Calculated properties

r²SCAN predicts that ordered Si0.5Sn0.5 (P-6m2) (biaxially strained by +0.75% in the (0001) plane) has a computed direct gap Eg,dir of 0.290 eV.
GGA-PBEsol gives LiBGeO4 (I-4) (at 1.5 GPa) a relative volume variation of -1.548 %.